DFT results

monoclinic CaMgAl (space group C2/m, no. 12), neutral magnesium on the aluminum site (Mg<sub>Al</sub>), supercell size: 36 atoms, reference: pure elements; PBEsol; formation enthalpy 0.31 eV
Y8ZnTe4Se3 (space group R-3m), neutral Te vacancy (site 1 of 2), 32-atom cell, from the pure elements; PET-MAD-S 1.6 (machine-learned potential); formation enthalpy 4.10 eV
monoclinic Ba<sub>2</sub>ScP<sub>2</sub> (space group C2/c, no. 15), neutral phosphorus vacancy (V<sub>P</sub>), supercell size: 30 atoms, reference: pure elements; PET-OMAD-S (machine-learned potential); formation enthalpy 3.47 eV
triclinic Ga<sub>6</sub>Al<sub>2</sub>N<sub>5</sub>As<sub>3</sub> (space group P1, no. 1), neutral arsenic self-interstitial (As<sub>i</sub>), supercell size: 32 atoms, reference: pure elements; r²SCAN; formation enthalpy 3.27 eV
rhombohedral Y<sub>8</sub>C<sub>3</sub>NS<sub>4</sub> (space group R-3m, no. 166), neutral yttrium self-interstitial (Y<sub>i</sub>), supercell size: 32 atoms, reference: pure elements; r²SCAN+D3(BJ); formation enthalpy 6.38 eV
monoclinic LiSb<sub>3</sub>O<sub>8</sub> (space group P2<sub>1</sub>/c, no. 14), neutral oxygen vacancy (V<sub>O</sub>) (site 1 of 4), supercell size: 48 atoms, reference: pure elements; r²SCAN+D3(BJ); formation enthalpy 3.60 eV
triclinic CaAsP<sub>2</sub> (space group P-1, no. 2), neutral phosphorus vacancy (V<sub>P</sub>) (3-fold site), supercell size: 32 atoms, reference: pure elements; LDA (remark: doubtful: it includes the strain energy of another functional's geometry); formation enthalpy 1.91 eV
monoclinic Pt<sub>3</sub>In (space group C2/m, no. 12), neutral nitrogen interstitial defect (N<sub>i</sub>), supercell size: 32 atoms, chemical potential limit: Pt-rich; PET-OMat-S (machine-learned potential); formation enthalpy 2.66 eV